EuLaZn3In [No. 156] | PBEsol | elastic constant C13: 32.01 GPa | elastic constant C33: 32.08 GPa | elastic constant C44: 22.89 GPa | largest spin moment on one atom: 6.801 μB | Poisson's ratio (Hill average): 0.257 | longitudinal speed of sound in a polycrystal: 3.168 km/s